Simulation summary

PBEsol run on HgPbSSe in P3m1, no. 156 finished: hole mass (harmonic mean over directions) = 0.713 m_e
PBEsol run on NbSi4Ti in F222, no. 22, uniaxial strain ε = +1.6% along [100] finished: density of states within about 0.2 eV of the Fermi level = 0.248 states/eV per atom, energy relative to the unstrained cell = 3.671 meV/atom, uniaxial stress, positive in tension = 5.388 GPa
r2SCAN run on SiTiY in P4/nmm, no. 129 (remark: doubtful: the cells may be in different spin or electronic states, so their differences needn't come from the stated change) finished: volume = 21 Å³/atom
PBE+D3(BJ) run on MoS4Ta in P-6m2, no. 187, biaxial ε∥ = +1%, (0001) plane finished: density of states within about 0.2 eV of the Fermi level = 0.392 states/eV per atom, energy relative to the unstrained cell = 2.656 meV/atom, mean in-plane stress, positive in tension = 2.588 GPa